We ran MACE-MPA-0+D3(BJ) (machine-learned potential) on BrNZn2 (Pnma) ((100) in-plane biaxial strain of -1.2%) and found that its strain energy per atom is 1.441 meV per atom and its avg. in-plane stress (+ = tension) is -1.081 GPa.
We ran DFT-PBEsol on NbO6Pb2Ti (P4/mmm) (-1.5% uniaxial strain parallel to [110]) (remark: doubtful) and found that its strain energy per atom is 1.441 meV per atom.
We ran DFT-PBEsol on CsI6RbSn (F-43m) ((111) in-plane biaxial strain of +0.75%) and found that its strain energy per atom is 0.344 meV per atom and its avg. in-plane stress (+ = tension) is 0.171 GPa.
When SSn (Pnma) (+1% uniaxial strain parallel to [001]) is calculated with DFT-PBEsol, the strain energy per atom is 0.155 meV per atom and the uniaxial stress (+ tensile, − compressive) is 0.235 GPa.
We ran rigid-ion Morse (force field) on tetragonal BaO3Ti (P4mm) (+3.6% [110]/[001] shear strain) (remark: doubtful) and found that its strain energy per atom is 6.780 meV per atom and its shear stress σs is 4.703 GPa.
We ran DFT-PBE on GeO8Zr3 (I-42m) (+1% uniaxial strain parallel to [110]) and found that its strain energy per atom is 0.795 meV per atom and its uniaxial stress (+ tensile, − compressive) is 2.440 GPa.
We ran PET-OMat-S (machine-learned potential) on L10 AuCu ((001) in-plane biaxial strain of -1%) and found that its strain energy per atom is 0.446 meV per atom and its avg. in-plane stress (+ = tension) is -0.514 GPa.
We ran PET-OMAD-S (machine-learned potential) on As6Ca5Ga2 (Pbam) (+2.4% (100) biaxial strain, out-of-plane dimension fixed) and found that its strain energy per atom is 10.32 meV per atom and its avg. in-plane stress (+ = tension) is 2.826 GPa.
We ran PET-OMat-S (machine-learned potential) on Bi2CaMn (P4/nmm) (-3% (110) biaxial strain, out-of-plane dimension fixed) and found that its strain energy per atom is 15.17 meV per atom and its avg. in-plane stress (+ = tension) is -3.122 GPa.
When CuLaOS (P4/nmm) ((001) in-plane biaxial strain of +2%) is calculated with DFT-PBEsol, the strain energy per atom is 6.306 meV per atom and the avg. in-plane stress (+ = tension) is 3.110 GPa.
We ran PET-OMat-S (machine-learned potential) on an isolated sheet of Br2Co (+1.6% uniaxial strain along the shortest lattice vector) and found that its strain energy per atom is 1.037 meV per atom and its σ2D (uniaxial, tensile positive) is 0.497 N/m.
We ran MACE-MPA-0 (machine-learned potential) on CdCoO2 (P-4m2) (+1% uniaxial strain parallel to [110]) and found that its strain energy per atom is 0.172 meV per atom and its uniaxial stress (+ tensile, − compressive) is 0.391 GPa.